Simulation summary

Q: What does r²SCAN give for a N antisite on the Al site in AlN (charge +3, Cs symmetry, atom: the defect's N, with 3 N as neighbours)?
A: The Einstein wavenumber ν̃_E in the stiffest direction with the remaining atoms held fixed is 951 1/cm, the second-highest vibrational wavenumber from the single-atom partial Hessian (all other atoms frozen) is 868 1/cm and the ν̃_E (softest axis, all other atoms fixed) is 675 1/cm.

Task: estimate the r²SCAN result for an O self-interstitial paired with Si substituting for Hf in ZrHfO4 (Pc, No. 7) (polar orthorhombic phase, Hf and Zr in alternate (001) planes, charge -2, at a 3-fold site of O, C1 symmetry, atom: the defect's O, with 1 Si, 1 Hf, 1 Zr and 6 O as neighbours).
Answer: Einstein wavenumber ν̃_E in the stiffest direction with the remaining atoms held fixed 737 1/cm, second-highest vibrational wavenumber from the single-atom partial Hessian (all other atoms frozen) 540 1/cm and ν̃_E (softest axis, all other atoms fixed) 334 1/cm

Q: What does PBEsol at r2SCAN's lattice give for a vacancy on the C sublattice paired with N substituting for C in 3C-SiC (3C polytype, charge -1, Cs symmetry, atom: the defect's N, with 3 Si as neighbours)?
A: The Einstein wavenumber ν̃_E in the stiffest direction with the remaining atoms held fixed is 694 1/cm.

Q: What does r²SCAN give for Fe on Ga's site next to interstitial Be in wurtzite GaN (P63mc) (charge +1, Cs symmetry, atom: the defect's Be, with 3 N, 1 Fe and 3 Ga as neighbours)?
A: The Einstein wavenumber ν̃_E in the stiffest direction with the remaining atoms held fixed is 809 1/cm, the second-highest vibrational wavenumber from the single-atom partial Hessian (all other atoms frozen) is 608 1/cm and the ν̃_E (softest axis, all other atoms fixed) is 479 1/cm.

Q: What does r²SCAN give for Ta substituting for Hf paired with N substituting for O in o-HfO2 (Pca21, No. 29) (charge 0, at a 4-fold site of O, C1 symmetry, atom: the defect's N, with 1 Ta, 3 Hf and 4 O as neighbours)?
A: The Einstein wavenumber ν̃_E in the stiffest direction with the remaining atoms held fixed is 714 1/cm, the second-highest vibrational wavenumber from the single-atom partial Hessian (all other atoms frozen) is 626 1/cm and the ν̃_E (softest axis, all other atoms fixed) is 531 1/cm.

Q: What does r²SCAN give for a Si antisite on the Hf site paired with a Si antisite on the Hf site in hafnon (HfSiO4) (charge +3, C1 symmetry, atom: the other of the defect's two Si, with 4 O as neighbours) (remark: further local modes may be missing)?
A: The Einstein wavenumber ν̃_E in the stiffest direction with the remaining atoms held fixed is 749 1/cm, the second-highest vibrational wavenumber from the single-atom partial Hessian (all other atoms frozen) is 646 1/cm and the ν̃_E (softest axis, all other atoms fixed) is 560 1/cm.

Task: estimate the PBEsol at r2SCAN's lattice result for a substitutional O atom paired with a substitutional As atom in C (Fd-3m, No. 227) (charge +1, Cs symmetry, atom: the defect's O, with 2 C and 1 As as neighbours).
Answer: Einstein wavenumber ν̃_E in the stiffest direction with the remaining atoms held fixed 838 1/cm

Q: What does HSE06 at r2SCAN's lattice give for P substituting for Al in alpha-Al2O3 (charge -2, C3 symmetry, atom: the defect's P, with 3 O as neighbours)?
A: The Einstein wavenumber ν̃_E in the stiffest direction with the remaining atoms held fixed is 400 1/cm.

Task: estimate the r²SCAN result for Nb substituting for Zr paired with C substituting for O in monoclinic ZrO2 (charge +3, at a 3-fold site of O, C1 symmetry, atom: the defect's C, with 2 O, 1 Nb and 2 Zr as neighbours).
Answer: Einstein wavenumber ν̃_E in the stiffest direction with the remaining atoms held fixed 853 1/cm, second-highest vibrational wavenumber from the single-atom partial Hessian (all other atoms frozen) 676 1/cm and ν̃_E (softest axis, all other atoms fixed) 472 1/cm